According to HSE06 on r2SCAN geometries, an O atom (bonded to 4 Zn; 3.04 Å from the defect) at an O vacancy holding one H (charge -1; as H on metal; the missing O was bonded to 1 In and 2 Zn; nearest metals Zn at 1.7 Å, Zn at 1.9 Å, In at 2.1 Å, Zn at 3.3 Å and Zn at 3.5 Å) in amorphous In-Zn oxide (In:Zn = 1:1) (remark: such values missed their lab check; a learned potential made the glass; it may ionize in a larger cell; metals trap two of the electrons, and in HSE06 such forms are almost never as stable as charge +1; the sign means little, as η is near 1) has a quadrupole coupling C_Q of ¹⁷O of 2.09 MHz.
According to RPBE+D4, substitutional Al on an Ni site at the coincidence interface between Pnma NiSi(010) and bilayer graphene (one solute atom in 1.13 nm², cells matched 4:21 at the surfaces, in-plane twist 12.6°, graphene strains 2.4% and 1%) (remark: not checked against measurements; an idealized interface, with no sites tried inside the graphene) has a segregation energy from a substitutional site in bulk NiSi (negative if bound) (most stable site) of -2.04 eV.